Computed values

r2SCAN+SOC run on C22H24N4O10 (P-1) finished: SOC-induced valence-band spin splitting = 0.00 meV, k-linear spin-splitting coefficient of the valence band = 0.00 eV Å, conduction-electron spin splitting = 0.00 meV, spin-splitting strength α in the conduction band = 0.00 eV Å
DFT-HSE06 run on KRbGeS3 (C2/m) finished: calculated Eg^dir = 3.38 eV, calculated Eg^SOC = 3.30 eV
r2SCAN+rVV10 run on KRbSiSe2S (C2/m) finished: effective electron mass at 20° to the [101] direction = 0.70 m0, effective electron mass in the b direction = 0.74 m0, effective electron mass at 3° to the [10−1] direction = 2.4 m0
r2SCAN+rVV10 run on CuTeCl6 (C2) finished: net magnetic moment μ = 0.00 μB per atom